Calculated properties

| formula | space group | case | method | remark | E_form [eV] |
|---|---|---|---|---|---|
| Pd₆AuSn₁₂ | No. 148 | neutral Vac_Pd, 38-atom cell, from the pure elements | MACE-MPA-0 (machine-learned potential) | - | 1.5 |
| ScTeI | No. 156 | neutral Te_I, 27-atom cell, from the pure elements | HSE06+D3(BJ) | doubtful: it includes the strain energy of another functional's geometry | 2.1 |
| V2NiAu | P4/mmm | neutral Ni vacancy, 32-atom cell, from the pure elements | r2SCAN+rVV10 | - | 2.0 |
| Sb₂STe₂ | No. 8 | neutral Vac_Sb (site 4 of 4), 30-atom cell, from the pure elements | mBEEF | doubtful: it includes the strain energy of another functional's geometry | 1.5 |
| ScIn₃Al₄N₈ | No. 5 | neutral Vac_In (site 1 of 2), 32-atom cell, from the pure elements | r2SCAN+D3(BJ)-ATM | doubtful: it includes the strain energy of another functional's geometry | 5.7 |
| GaBAs₂ | No. 156 | neutral B_Ga (site 1 of 3), 48-atom cell, from the pure elements | PBEsol | - | 0.4 |
| NbSi₄C₅ | No. 119 | neutral Vac_C (site 2 of 3), 50-atom cell, from the pure elements | r2SCAN+rVV10 | doubtful: the cells may differ in a second way, such as a distortion that only some of them made, so their differences needn't come from the stated change | 4.4 |
| In₃Ga₅P₂Sb₆ | No. 25 | neutral Vac_P (next to 4 Ga), 32-atom cell, from the pure elements | PET-OMat-S+D3(BJ) (machine-learned potential) | - | 2.0 |